When BHF2* dissociation to BF2* + H* at the (110) surface of tungsten is calculated with rev-vdW-DF2 (remark: this method missed its lab check), the forward activation barrier from the adsorbed reactant is 0.21 eV and the E_TS − E(gas-phase reactant) is -1.01 eV.
We ran LDA on vacancy-compensated Sc-doped Pca2₁ Hf0.5Zr0.5O2, Sc on 6.25% of cation sites and vacancies on 1.56% of O sites (on a (001) polar-phase template at -3% epitaxial strain, in its own energetically favored orientation, one Hf15Zr15Sc2O63 quasirandom configuration) (remark: not checked against measurements) and found that its energy difference from the polar Pca2_1 film, E − E_film(Pca2_1) is -63.0 meV per formula unit.
When H-terminated Si(110) (one H per top Si atom) with 3.2 HCl per nm² adsorbed (1.25 nm² surface cell) is calculated with r2SCAN+rVV10 (remark: a rebuilt layer, which a real surface needn't reach), the pre-modification mean Bader charge, lifted surface Si bonded to 2 added Cl is 0.67 e, the pre-modification mean bond distance of intact back bonds to Si for lifted surface Si coordinated by 2 added Cl is 2.344 Å and the average length of the intact Si–Si back bonds after surface modification, for a lifted surface Si bonded to 2 added Cl is 2.343 Å.
We ran PBEsol + Boltzmann transport with a constant relaxation time on LuRh3C (space group #221) (structure optimized with r2SCAN) (remark: the same calculation in r2SCAN missed its lab check on Hall coefficients for a constant mean free path; the mean Hall coefficient's sign depends on the scattering that is assumed) and found that its ordinary R_H (295 K, B → 0) is 79.4 ×10⁻¹⁰ m³/C.
We ran rev-vdW-DF2 on r2SCAN+rVV10 geometries on one He atom on free-standing graphene with a divacancy whose 4 rim atoms are replaced by N (remark: r2SCAN+rVV10 missed its lab check on the few such cases measured) and found that its ΔE_ads in the physisorption well (negative when bound) is -0.030 eV.
When an O atom (bonded to 3 In; 3.90 Å from the defect) at an O vacancy holding one H (charge +1; as H on metal; the missing O was bonded to 3 In; nearest metals In at 2.0 Å, In at 2.3 Å, In at 2.4 Å, In at 3.1 Å and In at 3.6 Å) in amorphous 10:1:1 indium-gallium-zinc oxide is calculated with LAK on r2SCAN geometries (remark: such values missed their lab check; a learned potential made the glass), the ¹⁷O quadrupolar coupling constant C_Q is 4.91 MHz.
When LuRhSn (space group P-62m) (r2SCAN structure) is calculated with LAK, the specific Sharvin conductance, (0001) plane is 0.479 ×10¹⁵ S/m², the specific Sharvin conductance, (10-10) plane is 0.366 ×10¹⁵ S/m², the specific Sharvin conductance, (11-20) plane is 0.366 ×10¹⁵ S/m² and the specific Sharvin conductance, (10-11) plane is 0.480 ×10¹⁵ S/m².
When an O atom (bonded to 1 In, 1 Ga and 2 Zn; 2.93 Å from the defect) at an O vacancy holding one H (charge -1; as H on metal; the missing O was bonded to 1 In, 1 Ga and 1 Zn; nearest metals Zn at 1.5 Å, Ga at 1.6 Å, In at 2.4 Å, Ga at 3.1 Å and Zn at 3.3 Å) in amorphous 1:3:2 indium-gallium-zinc oxide is calculated with HSE06 on r2SCAN geometries (remark: such values missed their lab check; a learned potential made the glass; the structure isn't a minimum in HSE06; metals trap two of the electrons, and in HSE06 such forms are almost never as stable as charge +1), the ¹⁷O quadrupolar coupling constant C_Q is -2.33 MHz.
We ran PBEsol ΔSCF on r2SCAN geometries on a fluorine–vacancy defect pair (F_O–V_Ge) in rutile germania (space group #136) (charge -3, atom: O with 2 Ge at 1.75 to 1.76 Å, 2.0 Å from the defect) (remark: such values missed their lab check) and found that its O 1s core-level binding energy shift from the defect-free crystal is -2.52 eV.
We ran r2SCAN on an In atom (bonded to 6 O; 3.56 Å from the defect) at interstitial H (charge +1; as a hydroxyl; nearest metals Zn at 2.5 Å, In at 2.6 Å, In at 2.6 Å, Zn at 2.6 Å and Zn at 2.9 Å) in a-InZnO (In:Zn = 1:1) (remark: not checked against measurements; a learned potential made the glass; includes a lasting rearrangement of the glass; without the cell's charged background, about 0.2 eV higher per unit of positive charge; with the core hole its sign may differ) and found that its initial-state In 1s core-level shift (CLS) from the mean In binding energy in the defect-free film is -0.22 eV and its change in the atom's initial-state In 1s binding energy on introducing the defect is -0.01 eV.
We ran r2SCAN on aluminum (space group #225) (compression ∥ [100], all other σ_ij = 0) and found that its lateral strain in the [010] direction at 0.8% axial compression is 0.3 %, its lateral strain in the [010] direction at 2% axial compression is 0.7 %, its lateral strain in the [010] direction at 4% axial compression is 1.4 %, its lateral strain in the [010] direction at 6% axial compression is 2.3 %, its lateral strain in the [010] direction at 8% axial compression is 3.3 % and its lateral strain in the [010] direction at 10% axial compression is 4.3 %.
We ran PBE0-D3(BJ) on the gas-phase reaction ZnMe2(NH2Me) → ZnMe2 + MeNH2 (remark: not checked against measurements) and found that its BDE at 298 K is 32.9 kJ mol⁻¹ and its molar reaction entropy Δ_rS_m at 298 K and 1 bar is 130 J/(mol K).
We ran PBE0-D3(BJ) on r2SCAN+rVV10 geometries on the reaction Si-C + H2 → Si-H + H-C of one molecule with one Si-C bond in H-free amorphous silicon oxycarbide with 9 at.% C (Si42C10O64 model) (scission of one typical 1.89 Å bond, first shell of attacked Si: 2 O + 2 C, of departing C: 4 Si, Si–C–Si angles involving this bond 84°, 103° and 112°) (remark: the same calculation in r2SCAN+rVV10 missed its lab check on reaction energies; the glass is a bond-switching model) and found that its ΔE_r with respect to the isolated gas molecule and the empty glass host (exothermic if < 0) is 0.57 eV.
When the gas-phase reaction Al(SiMe3)3 → Al(SiMe3)2 + SiMe3 is calculated with r2SCAN-D4//PBE0-D3(BJ) (remark: not checked against measurements), the BDE at 298 K is 252.2 kJ mol⁻¹.
When the electron-attachment-induced cleavage of vapor-phase GeCl(NH2)2 into neutral Ge(NH2)2 and the atomic chlorine anion is calculated with r2SCAN-D4//ωB97X-D3(BJ) (remark: not checked against measurements), the 0 K thermochemical limit for the reaction is -1.35 eV.
When the fragmentation of gaseous Ti(SiH3)Cl3 into TiCl3 and SiH3⁻ upon electron capture is calculated with PBE0-D3(BJ)//ωB97X-D3(BJ) (remark: not checked against measurements), the 0 K thermochemical limit for the reaction is 0.30 eV.
We ran r2SCAN-D4//ωB97X-D3(BJ) on the gas-phase ion-pair formation e⁻ + Me2SO → CH3S(O)CH2⁺ (rearranged) + H⁻ + e⁻ (parent molecule: dimethyl sulfoxide) (remark: not checked against measurements) and found that its 0 K thermochemical limit for the reaction is 10.85 eV.
When an O atom (bonded to 2 Ga and 1 Zn; to 2 Ga and 2 Zn without the defect; 3.65 Å from the defect) at an O vacancy holding two H (charge +2; as one H on metal and a hydroxyl; the missing O was bonded to 3 Ga; nearest metals Ga at 1.6 Å, Ga at 2.1 Å, Ga at 2.7 Å, Ga at 2.9 Å and In at 3.4 Å) in a-InGaZnO4 (cooling rate 3 K/ps) is calculated with r2SCAN (remark: such values missed their lab check; a learned potential made the glass; includes a lasting rearrangement of the glass), the ¹⁷O quadrupolar coupling constant C_Q is 5.84 MHz and the quadrupolar asymmetry is 0.23.
We ran HSE06 on a silicon dangling bond with three carbon back bonds near the interface between SiO2 and the polar surfaces of 4H-SiC (0.8 Å into the 4H-SiC from interface 1, the Si face, (0001), of 4H-SiC against SiO2, total charge 0, reaction: Si• + NH3 → Si-NH2 + H) (remark: one path at one site in one model; an end point may not be fully relaxed; more than one step, with one saddle converged; not checked against measurements) and found that its E_a,rev is 0.36 eV.
When a substitutional germanium impurity at the boron site (Ge_B) in zinc-blende boron phosphide (space group #216) (μ_i = μ_i(pure element) for every species) is calculated with rev-vdW-DF2 with HSE06 band edges (remark: not checked against measurements), the formation energy (E_F = E_g/2) is 2.86 eV and the energetically most favorable charge state, Fermi level halfway between VBM and CBM is 1 e.
When a substitutional oxygen impurity at the carbon site (O_C) in 3C-silicon carbide (space group #216) (3C polytype, charge +1, spin 1/2, about Td symmetry, nucleus: Si with 4 C at 1.87 to 1.89 Å, 3.09 Å from the atom with the most spin, mean of 12 alike) is calculated with HSE06 (remark: the cell is far too small for this state; the isotropic part lacks core polarization), the Si-29 contact hyperfine constant is -0.72 MHz and the ²⁹Si anisotropic hyperfine parameter b (with A∥ = a + 2b) is -0.68 MHz.
We ran r2SCAN on interstitial hydrogen close to the interface of SiO2 with the (001) face of silicon (model 2) (bonded to 2 Si (charge +1) or 1 Si (charge -1), 7.3 Å into Si from interface 1) (remark: one site in one model; shallow levels aren't counted; its depth differs with its charge) and found that its thermodynamically stable charge state with the Fermi level at the Si valence band maximum is 1 e and its thermodynamically stable charge state for E_F at the Si CBM is -1 e.
We ran transition-state theory on RPBE//r2SCAN+rVV10 on the etch step (*Ge)(*GeH)2GeH + HBr(g) → (*Ge)(*GeH)2GeBr + H2(g) (HBr replacing H) on Ge(110), with one H on each top Ge atom (1.36 nm² cell) (remark: r2SCAN+rVV10 missed its lab check on barriers) and found that its log₁₀[r(1 Torr, 25 °C)/s⁻¹] for reaction from the gas phase (r per free site) is -17.0, its log₁₀[r(1 Torr, 250 °C)/s⁻¹] for reaction from the gas phase (r per free site) is -8.2 and its log₁₀[r(1 Torr, 600 °C)/s⁻¹] for reaction from the gas phase (r per free site) is -3.4.
We ran DD-r2SCAN on a substitutional sulfur impurity at the oxygen site (S_O) in α-quartz silicon dioxide (space group #154) (lowest-energy structure taken separately for each charge) (remark: not checked against measurements) and found that its defect relaxation volume for q = 0 is 20.9 Å³, its biaxial strain coefficient of the formation energy, (001) plane, tensile strain positive, charge state q = 0 is -90 meV/%, its strain derivative of the defect formation energy for uniaxial stress along [100] (tensile strain positive), charge state 0, minimum over defect orientations is -62 meV/% and its strain derivative of the defect formation energy for uniaxial stress along [100] (tensile strain positive), charge state 0, maximum over defect orientations is -23 meV/%.